DFT results

Calculations on Y3AlF12 (space group Im-3m) with r²SCAN yield an E_f of -4.22 eV/atom.
With GGA-PBEsol, we obtain for SiC₂O₆ (space group C222, #21) a crystallographic density D_x of 2.785 g/cm3, a mean distance to the closest neighbouring atom of 1.397 Å, a lattice parameter along the a axis of 4.359 Å, a cell parameter along the b axis of 8.118 Å, a length of lattice vector c of 4.990 Å and a mean interatomic distance between carbon and its 4 nearest neighbouring atoms of 1.385 Å.